Computed values

At the HSE06 level, interstitial hydrogen near the GeO2/Ge(001) heterointerface (4.2 Å into the Ge from interface 1, bonded to 2 Ge at charge +1, bonded to 1 Ge at charge -1) (remark: one site in one model; its rebonding leaves an atom further out short of a bond; this method missed its lab check) shows a trap energy ET − EV for the +1/-1 transition, referenced to the Ge valence band of 0.35 eV, a thermodynamic transition level (+1/-1), energy below the conduction band minimum of Ge of 0.31 eV, an Et − Ev (+1/-1), a-GeO2 of 3.89 eV and a thermodynamic transition level (+1/-1), energy below the conduction band minimum of amorphous GeO2 of 1.30 eV.
According to HISS, a Ge dangling bond (backed by two Ge and one O) with P in place of the Ge near the interface of Al2O3 on Ge(001) (0.8 Å into the Ge from interface 1, the upper (001) face of Ge against Al2O3) (remark: one site in one model; a metastable level in HSE06; the same calculation in HSE06 missed its lab check) has a trap energy ET − EV for the -1/-2 transition, referenced to the Ge valence band of 0.70 eV.